Simulation summary

| compound | space group | case | theory | remark | result |
|---|---|---|---|---|---|
| a shorted capacitor of polar (Pca21) ZrO2 (001) between Zr(0001) electrodes | - | 8 cation planes thick, hcp Zr strained to fit the film, abrupt single-domain model, polarization counted from cubic fluorite, planes counted from the interface that the polarization points away from | r2SCAN+rVV10 | not checked against measurements; the electrode is strained by up to 6.2%; an electrode reconstructed | local density of states at the Fermi energy in cation plane 7 0.067 per eV per cation; local density of states at the Fermi energy in cation plane 8 0.27 per eV per cation |
| bare beta-Ga2O3(010) | - | top Ga atom (originally bonded to 3 O) carrying 3 acac (the surface has 3 H on its O atoms), 1.37 nm^2 surface supercell | r2SCAN+rVV10 | crowded by its periodic images; the surface is metastable, as it has a lower form | Ga Bader charge 2.07 e; total Bader charge on the ligands -2.08 e; outward shift of the Ga atom 1.71 angstrom; smallest bond length linking the gallium atom to the surface 1.91 angstrom; CN of Ga to the surface (remaining bonds, excluding ligands) 2 |
| bare CoSi2(111), ending in a Si-Co-Si trilayer | - | surface Co atom (bonded to 7 Si, and to Si of the adsorbate; 0.5 Å below the adsorbate-free surface's top heavy atom) beside reacted SiH2Cl2 (split into ClH2Si (on Co and Si) and Cl (on Co and Si)), coverage 0.91 per nm² | r2SCAN ΔSCF on r2SCAN+rVV10 geometries | its lab check passed, but had no case like this; its calibration, in a metal, may not carry over; other products may be lower | Co 2p3/2 BE (vs. EF, one-point calibration to experiment) 778.89 eV |
| *WO2I → *WOI + *O on t-WSi2(112) (tetragonal phase, Si-terminated) | - | - | r2SCAN+rVV10//rev-vdW-DF2 | this method puts whole depositions too far uphill; the surface itself rearranges | energy of reaction with all species adsorbed separately 0.00 eV |
| organosilicate glass (SiCOH) with 25% of its bridges as Si-CH2-Si (Si32C16O48H32 model) | - | reaction Si-O + HBr → Si-Br + H-O of one molecule with one Si-O bond, for one representative 1.6 Å Si–O bond, attacked Si coordinated by 4 O, leaving O by 2 Si, Si–O–Si angle 158° | transition-state theory on r2SCAN+rVV10 | not checked against measurements; the glass is a bond-switching model; the attacked bond doesn't fully break; no tunnelling or back reaction | log10(A/s⁻¹) at 900 °C (ZPE term included in A) 11.9 |
| GaInO4Zn | R3m | Ge incorporated on the Zn sublattice, ordered cell, q = +2, no phonon-electron scattering, n_def = 1e20 cm⁻³, isotropic average | HSE06 (partly with r2SCAN force constants) + T-matrix and Boltzmann transport | the same calculation in r2SCAN missed its lab check on dopants that give free carriers; the defect's scattering is probably a little low; the real, disordered material conducts heat much less well | thermal conductivity (lattice part, 200 K) 33.7 W m-1 K-1; thermal conductivity (lattice part, 400 K) 15.4 W m-1 K-1; thermal conductivity (lattice part, 600 K) 10.0 W m-1 K-1 |
| WCl6(ads) on clean Co(0001) | - | adsorbed without dissociation, 1.19/nm² | rev-vdW-DF2 | the same calculation in r2SCAN+rVV10 missed its lab check; partly dissociated, with a bond stretched by over 18%; at best metastable, as a reacted form is lower in r2SCAN+rVV10 | ΔE_ads (negative means binding) -2.56 eV |
| gas-phase dissociation ZnMe(NEt2) → ZnMe + NEt2 | - | - | ωB97M-V//ωB97X-D3(BJ) | not checked against measurements | bond cleavage energy at 0 K 3.06 eV |
| the Σ21 (541)[-111] symmetric tilt grain boundary in CsCl-type RuAl | - | - | DFT-r2SCAN | - | d_min(Al-Al) 2.53 angstrom; shortest Al–Ru interatomic distance 2.38 angstrom; d_min(Ru-Ru) 2.35 angstrom |
| clean m-ZrO2(-111) | - | surface Zr atom (bonded to 6 O, and to F of the adsorbate; 1.3 Å below the adsorbate-free surface's top heavy atom) beside reacted HF (split into F (on Zr) and H (on O)), adsorbate coverage of 0.75 per nm² | PBEsol ΔSCF on r2SCAN+rVV10 geometries | its lab check passed, but had no case like this; its calibration, in a metal, may not carry over; other products may be lower; less sure for a transition metal in a compound | zirconium 3d5/2 ionisation energy referred to the adsorbate-free surface's vacuum level after calibration against a single measured line 186.56 eV |
| clean (110) surface of GaAs | - | C atom (in C2H6Ga; bonded to 3 H and Ga; one of 2 alike) of reacted GaMe3 (split into C2H6Ga (on As) and CH3 (on Ga)), adsorbate coverage of 0.74 per nm² | HSE06 ΔSCF on r2SCAN+rVV10 geometries | not checked against measurements; other products may be lower | C 1s binding energy shift with respect to C bound to 3 H and one Ga in gaseous trimethylgallium -0.80 eV |
| antipolar Pbca phase of ZrO2 with 6.25% Ce substitution on the cation sublattice | - | film constrained in plane to the (111) net of the polar phase, biaxially strained by -1%, own lowest-energy orientation, alloy modeled by one Zr30Ce2O64 SQS | DFT-r2SCAN | not checked against measurements | energy referenced to the polar Pca21 film -7.1 meV per formula unit |
| vapor-phase ligand metathesis of TaCl5 with Si2H6 giving TaHCl4 and SiH3SiH2Cl | - | - | PBE0-D3(BJ)//ωB97X-D3(BJ) | not checked against measurements | ΔH_rxn at 298 K 35.7 kJ/mol |
| La2O3 | P-3m1 | A-type structure, in shear on (10-11) along [-12-10], other stresses relaxed | DFT-r2SCAN | the indices depend on the axes' setting, which may be turned 180° about c from the usual one | volumetric strain at a shear strain of 21% 3.7 %; volumetric strain at a shear strain of 24.5% 4.6 %; volumetric strain at a shear strain of 28% 5.4 %; volumetric strain at a shear strain of 31.5% 6.1 %; volumetric strain at a shear strain of 35% 6.4 % |
| C3≡Si• dangling bond near the SiO2/4H-SiC(11-20) interface | - | 0.8 Å into the 4H-SiC from interface 2, total charge 0, reaction: Si-H → H in one of that atom's back bonds | r2SCAN + transition-state theory with a kT/h prefactor | one path at one site in one model; an end point may not be fully relaxed; the same calculation in HSE06 missed its lab check | lg(kf/s⁻¹), ZPE-corrected, at 125 °C -29.2; lg(kf/s⁻¹), ZPE-corrected, at 400 °C -11.8 |
| binding of C8H4O4²⁻ to [Zn(H2O)6]²⁺ yielding [Zn(C8H4O4)(H2O)5] + H2O in aqueous solution | - | ligand, in any protonation state: phthalate | ωB97M-V/SMD//B3LYP-D4 with 12 explicit outer waters | this method missed its lab check; the method's mean absolute error on like measurements is 1.8 log units | log10 of the stability constant at 25 °C 4.7; standard Gibbs free energy of reaction at 25 °C -26.7 kJ/mol |